crystal & case & functional & remark & a$_{iso}$(²⁷Al) [MHz] & axial part b of the aluminum-27 hyperfine interaction (A∥ = A$_{iso}$ + 2b) [MHz] \\
\hline
wurtzite AlN & Si$_{\mathrm{Al}}$-Sc$_{\mathrm{Al}}$, charge 0, spin 1/2, about C1 symmetry, nucleus: Al with 4 N at 1.90 to 1.94 Å, 2.94 Å from the atom with the most spin & DFT-HSE06 & the isotropic part lacks core polarization & 35.4 & 11.4 \\